First-principles data

the TcAs4(0 0 1) surface in P-1 was studied in r2SCAN, where its work function equals 5.09 eV.
ZnPtS2 in P42/mmc was studied in r2SCAN+rVV10, where its volume per atom equals 19.0 Å^3/atom.
IrBeAl in I4mm was studied in r2SCAN, where its density equals 10.59 g/cc, its ΔE vs. competing phases equals 135 meV per atom, its cohesive energy equals 5.54 eV atom⁻¹ and its density of states at the Fermi level equals 0.36 per eV per atom.
Within r2SCAN, In4WO5 in P21/c (remark: the magnetic order is undecided) is found to have a total magnetic moment per atom of 0.03 Bohr magnetons per atom.
KBa3CrTiRu2O12 in Cmme was studied in r2SCAN, where its modulus of rigidity equals 111 GPa and its elastic modulus (E) equals 275 GPa.
Within G₀W₀@r2SCAN, before the exciton, calcite-type aluminum orthoborate is found to have a calculated fundamental gap from G0W0 without electron–hole interaction of 9.47 eV.
Within r2SCAN, Mg3ZnO4 in Cm is found to have a volume per atom of 11.8 Å^3/atom.
Ti3NbAs5 in Cm was studied in r2SCAN+rVV10 (remark: the magnetic order is undecided), where its largest site-resolved magnetic moment equals 0.22 μB, its magnetisation μ0M equals 0.01 T, its unsigned degree of spin polarisation at EF equals 2 % and its energy change from FM to the most stable non-FM ordering equals 2 meV per magnetic atom.
MgAl2O4 spinel in Fd-3m was studied in r2SCAN, where its r2SCAN electronic dielectric constant equals 2.90. Measurements on it find an electronic permittivity of 2.95 (square of refractive index, labelled sodium D line).
NiPd2 in Immm was studied in PBEsol, from the elastic constants, where its vL (polycrystal) equals 5.16 km/s, its polycrystalline shear wave velocity vs equals 2.48 km/s and its ΘD (elastic) equals 346 K.
Within r2SCAN+rVV10, Cu3WSe5 in P3 is found to have a volume per atom of 20.3 Å^3/atom.
NbVO5 in P4_2/m was studied in r2SCAN, where its bulk modulus K equals 61 GPa.
CoNi4GeTe2 in R3m was studied in r2SCAN, where its modulus of rigidity equals 35 GPa and its elastic modulus (E) equals 93 GPa.
CrHf3N5 in P21/m was studied in r2SCAN, where its density equals 10.02 g/cc, its ΔE vs. competing phases equals 95 meV per atom and its cohesive energy equals 6.72 eV atom⁻¹.
Ba6Tc5O18 in R-3m was studied in PBEsol, where its largest site-resolved magnetic moment equals 0.91 μB, its magnetisation μ0M equals 0.00 T and its unsigned degree of spin polarisation at EF equals 16 %.
Within r2SCAN, GeV2O7 in C2/c is found to have a heat of formation of -2.23 eV atom⁻¹.